DFT results

reaction Ru(cyclo[CCHCHCHCHCH])(chd)* → Ru(chd)* + cyclo[CCHCHCHCHCH]* on Ru(0001) precovered with 7.5 CO per nm², 1.59 nm² cell, chd: 1,3-cyclohexadiene; optB88-vdW//rev-vdW-DF2 (remark: the same calculation in rev-vdW-DF2 missed its lab check on clean surfaces' barriers; the clean surface's cell may differ in width); ΔΔE_TS (covered − clean, each vs. gas phase) 0.78 eV